Ti2TaWN4 in P3m1, +3% biaxial strain in the (0001) plane by PBEsol → (0001) out-of-plane strain -0.948 %
SiO2 in P6222, -1.5% uniaxial strain along [1-100] by PBEsol → cell length a 5.032 Å, c-axis lattice parameter 5.610 Å, ρ 2.413 g cm⁻³, average nearest-neighbor distance ⟨dNN⟩ 1.615 Å, shortest bond length from O to its first coordination sphere 1.614 Å, maximum first-shell bond length around oxygen 1.617 Å [measured: unstrained SiO2 (high-temperature quartz, P6222): a = 5, c = 5.46 Å (high-temperature phase, above 573 C); unstrained SiO2 (β-quartz, P6222): density = 2.53 g/cm³ (high-temperature form)]